| Compound | Space group | Case | Theory | Remark | E_vac − EF [eV] |
|---|---|---|---|---|---|
| Au5Cu6Zn | Immm, #71 | (001)-oriented surface, 5.9 Å thick film | vdW-DF2 | doubtful | 5.34 |
| Gd2CCl | R-3m | (11-20) surface, 5.5 Å film | HSE06 | - | 2.78 |
| ordered NiGa0.8Al0.2 | P4/mmm, #123 | (101)-oriented surface, 8.5 Å thick film | PBEsol | - | 4.71 |
| Pt2Sn5 | - | (10-11) thin film, ~8 Å thick, outermost Sn replaced by Pb | HSE06 | - | 3.98 |
| ScPtAgIn | - | (110) thin film, ~12 Å thick, outermost Ag replaced by Hg | PBEsol | - | 4.28 |
| Au4Cu5Zn | C2/m, #12 | (010)-oriented surface, 5.8 Å thick film | HSE06 | - | 4.62 |
| Pd4NiIn5 | P4/mmm | (110) surface, 9.1 Å film | HSE06 | - | 4.48 |
| ZrTi2WN2 | Amm2, #38 | (010)-oriented surface, 10.4 Å thick film | LDA | - | 3.12 |
| TiNi5 | - | (010) thin film, film thickness ~10 Å | BEEF-vdW | - | 4.80 |
| AuCu3Al2 | I41/amd, #141 | (001)-oriented surface, 5.7 Å thick film | BEEF-vdW | doubtful | 4.66 |
| Co2NiCu | P3m1, #156 | (11-20)-oriented surface, 3.7 Å thick film | r²SCAN | - | 4.41 |
| HfVAu4 | P4/mmm, #123 | (101)-oriented surface, 9.6 Å thick film | PBEsol | - | 4.95 |
| PtNi3 | R-3m | (10-10) surface, 5.3 Å film | PBEsol | - | 5.06 |
| ScHfCu | - | (100) film, about 8 Å thick, with Au for the outermost Cu | MGGAC | - | 3.56 |
| Sc6Ga2N | Fm-3m, #225 | (111)-oriented surface, 15.0 Å thick film | PBEsol | - | 3.83 |
| CoNi2Zn | I4/mmm | (100) surface, 7.1 Å film | r²SCAN | - | 4.66 |